DFT results

[DFT (LDA)] trigonal As2B3N2Sb in P3m1, trigonal: ΔEf = 0.1 eV per atom
[PET-OMat-S (machine-learned potential)] trigonal InN3Sc2 in P-3m1, trigonal: ΔEf = -1.2 eV per atom